Calculated properties

Task: estimate the r²SCAN result for Hf2Sc8N9 in P-1.
Answer: shear modulus 153 GPa and Young's modulus 366 GPa

Task: estimate the r²SCAN result for Zn2CuNi2Si in P4/mmm.
Answer: shear modulus 47 GPa and Young's modulus 130 GPa

Task: estimate the r²SCAN result for RuCoP2 in Pmc2_1.
Answer: shear modulus 112 GPa and Young's modulus 286 GPa

Task: estimate the r²SCAN result for Nb8BaO14 in Pbam.
Answer: shear modulus 113 GPa and Young's modulus 283 GPa

Q: What does r²SCAN give for Zn5OS4 in P1?
A: The shear modulus is 35 GPa and the Young's modulus is 92 GPa.

Q: What does r²SCAN give for Pd20Th3Ge6 in Fm-3m?
A: The shear modulus is 32 GPa and the Young's modulus is 91 GPa.

Task: estimate the r²SCAN result for Cu4Ac3Si4 in Immm.
Answer: shear modulus 52 GPa and Young's modulus 129 GPa

Task: estimate the r²SCAN result for GaB26As27 in F-43m.
Answer: shear modulus 129 GPa and Young's modulus 295 GPa

Task: estimate the r²SCAN result for PtNi2Co3 in C2.
Answer: shear modulus 91 GPa and Young's modulus 240 GPa

Task: estimate the r²SCAN result for B2 FeTi.
Answer: shear modulus 117 GPa and Young's modulus 295 GPa

Q: What does r²SCAN give for Tb5Mg24 in I-43m?
A: The shear modulus is 23 GPa and the Young's modulus is 58 GPa.

Task: estimate the r²SCAN result for Sr2Bi2O7 in Imma.
Answer: shear modulus 65 GPa and Young's modulus 165 GPa

Q: What does r²SCAN give for OsNdB4 in Pbam?
A: The shear modulus is 183 GPa and the Young's modulus is 435 GPa.

Task: estimate the r2SCAN+rVV10 result for Li2CdAl4Te8 in C2.
Answer: shear modulus 16 GPa and Young's modulus 40 GPa

Q: What does GGA-PBEsol give for Ti5SiSb3 in P6_3/mcm?
A: The shear modulus is 82 GPa and the Young's modulus is 204 GPa.

Q: What does r²SCAN give for Lu2Se3 (lutetium(III) selenide) in Fddd?
A: The shear modulus is 33 GPa and the Young's modulus is 80 GPa.